Simulation summary

1. orthorhombic KBF4: DFT-r2SCAN electronic permittivity 1.82, ionic permittivity 3.49, refractive index 1.35, birefringence 0.002, reflectance below the gap 0.022, electronic polarisability 4.12 Å³ per formula unit [expt.: refractive index 1.3 (avogadrite, at 589 nm), size of the birefringence 0.001]
2. Y2CuAuO4 [P-6m2]: DFT-HSE06 electronic permittivity 4.41, refractive index 2.10, birefringence 0.129, reflectance below the gap 0.126, electronic polarisability 16.2 Å³ per formula unit